formula; symmetry; functional; result
FrMg4P3; P4/mmm; r2SCAN+rVV10; "mean Bader basin volume (Fr) 42.7 Å³; mean Bader basin volume (Mg) 6.6 Å³; mean Bader basin volume (P) 44.1 Å³"
BaCl6Ru; C2/c; r2SCAN+rVV10; "mean Bader basin volume (Ba) 25.2 Å³; mean Bader basin volume (Ru) 12.5 Å³; mean Bader basin volume (Cl) 29.0 Å³"
CuMg30AlO32; P4/mmm; r2SCAN; "mean Bader basin volume (Cu) 10.8 Å³; mean Bader basin volume (Mg) 4.5 Å³; mean Bader basin volume (Al) 3.3 Å³; mean Bader basin volume (O) 14.0 Å³"
In2Mg3Sn3; C2; r2SCAN; "mean Bader basin volume (Mg) 8.4 Å³; mean Bader basin volume (In) 32.4 Å³; mean Bader basin volume (Sn) 36.7 Å³"
Cl9Nb2S4Tl5; Immm; r2SCAN+rVV10; "mean Bader basin volume (Tl) 30.0 Å³; mean Bader basin volume (Nb) 11.7 Å³; mean Bader basin volume (S) 22.2 Å³; mean Bader basin volume (Cl) 27.8 Å³"
AuCTaTi2; P4/mmm; r2SCAN; "mean Bader basin volume (Ti) 10.0 Å³; mean Bader basin volume (Ta) 14.6 Å³; mean Bader basin volume (Au) 27.2 Å³; mean Bader basin volume (C) 12.3 Å³"
YMo6Se4S4; P1; r2SCAN; "mean Bader basin volume (Y) 16.1 Å³; mean Bader basin volume (Mo) 13.7 Å³; mean Bader basin volume (Se) 26.3 Å³; mean Bader basin volume (S) 23.4 Å³"
F8K3Li2Zn; C2/m; r2SCAN; "mean Bader basin volume (K) 18.9 Å³; mean Bader basin volume (Li) 2.8 Å³; mean Bader basin volume (Zn) 8.4 Å³; mean Bader basin volume (F) 15.7 Å³"
NbCoRuIn; F-43m; r2SCAN; "mean Bader basin volume (Nb) 13.9 Å³; mean Bader basin volume (Co) 13.5 Å³; mean Bader basin volume (Ru) 18.8 Å³; mean Bader basin volume (In) 15.6 Å³"
Y2Ni3ZnSn4; P-4m2; r2SCAN; "mean Bader basin volume (Y) 16.9 Å³; mean Bader basin volume (Ni) 17.1 Å³; mean Bader basin volume (Zn) 16.4 Å³; mean Bader basin volume (Sn) 23.6 Å³"
Al3LaO7Yb; P2_1; r2SCAN; "mean Bader basin volume (La) 18.6 Å³; mean Bader basin volume (Yb) 15.5 Å³; mean Bader basin volume (Al) 3.5 Å³; mean Bader basin volume (O) 16.1 Å³"
H3O5V2; Cm; r2SCAN+U+rVV10; "mean Bader basin volume (V) 7.5 Å³; mean Bader basin volume (O) 13.2 Å³; mean Bader basin volume (H) 1.4 Å³"